First-principles data

Crystal	Space group	Theory	Magnetic moment [μB per atom]
orthorhombic Mn4As2Se	Cmcm	r2SCAN	0.0
monoclinic Li5MnO3 (lithium manganese oxide)	C2/m	PBE	0.0
cubic Rb2ScInCl6 (rubidium scandium indium chloride)	Fm-3m	r2SCAN+rVV10	0.0
Hf3Zr2NiSn3	P63/mcm	r2SCAN	0.0
cubic intermetallic Li2MgBi	Fm-3m	r2SCAN	0.0
monoclinic rhenium tetrafluoride	C2/m	r2SCAN	0.0
orthorhombic ScIrAs (scandium iridium arsenide)	Pnma	r2SCAN	0.0
cubic Mo3Mn2GeN	Fd-3m	LDA	0.0
hexagonal NbPb7S2 (niobium lead sulfide)	P-6m2	r2SCAN+rVV10	0.0
BeAlO(BO3)	P21	HSE06	0.0
monoclinic La2Cd2(CN2)5	C2/m	r2SCAN	0.0
monoclinic KDP	Cm	r2SCAN0	0.0